First-principles data

Q: What does HSE06 give for oxygen interstitial close to the amorphous HfO2/amorphous In3GaZn2O8 interface (interface 1, depth 2.8 Å into a-HfO2, CN(Hf) = 3 and CN(O) = 1 for charge +2, CN(Hf) = 3 for charge -2) (remark: one site in one model; one charge is only metastable; the glass itself may hold the carrier; the defect moves or rebonds away from this site; a charge may be bound only by the small cell; this method missed its lab check; includes rebonding)?
A: The vertical transition level relative to the a-In3GaZn2O8 valence band maximum, q = +1 → 0 is 1.15 eV, the reorganisation energy released in charge state 0 after vertical charge transition from +1 is 1.51 eV and the 1D configuration coordinate offset ΔQ, charge states +1/0 is 5.3 amu^½ Å.

Q: What does HSE06 give for O vacancy in the vicinity of the a-In3GaZn2O8/a-Al2O3 interface (3-coordinated site (all In) in amorphous In3GaZn2O8, 4.2 Å away from interface 2) (remark: one site in one model; one charge is only metastable; the defect moves or rebonds away from this site; not converged with the cell's size; a lower structure may be missing; this method missed its lab check; includes rebonding)?
A: The vertical transition level relative to the a-In3GaZn2O8 valence band maximum, q = +1 → +2 is 1.30 eV and the 1D configuration coordinate offset ΔQ, charge states +2/+1 is 27.0 amu^½ Å.